Ta(NH₂)Br₃ adsorbed on the N termination of epsilon-TaN(10-11) was studied in rev-vdW-DF2 (remark: some starts fell apart, so it may be short-lived), where its shortest interfacial Ta–N bond, adsorbate Ta to surface N equals 2.04 Å, its minimum Ta(ads)-Ta(surf) bond distance equals 2.59 Å, its shortest interfacial Br–Ta bond, adsorbate Br to surface Ta equals 2.68 Å, its shortest interfacial N–Ta bond, adsorbate N to surface Ta equals 2.40 Å, its longest Ta-Br bond length in the adsorbate equals 3.07 Å and its Ta-N bond length of the adsorbed species equals 2.14 Å.